DFT results

| compound | system | functional | scissile Cu–C bond distance [angstrom] | Mayer bond order for the copper–carbon bond that undergoes cleavage in the reaction | scissile H–O bond distance [angstrom] | Mayer bond order for the hydrogen–oxygen bond that undergoes cleavage in the reaction | Cu–O separation for the bond created by the reaction [angstrom] | MBO(Cu–O) for the bond formed during the reaction |
|---|---|---|---|---|---|---|---|---|
| the product complex of the gas-phase protolysis Cu(P(CH3)3)Cp + CH3OH → Cu(P(CH3)3)(CH3O) + CpH | singlet | ωB97X-D3(BJ) | 2.04 | 1.08 | 3.23 | 0.00 | 1.88 | 0.67 |